PtSrCl6 (R-3m, no. 166) by hybrid DFT (HSE06) -> theoretical lowest direct bandgap 2.85 eV
Al2PdRu (Fm-3m, no. 225) by anisotropic Eliashberg theory in PBEsol -> T_c obtained by solving the anisotropic Eliashberg equations 0.0 K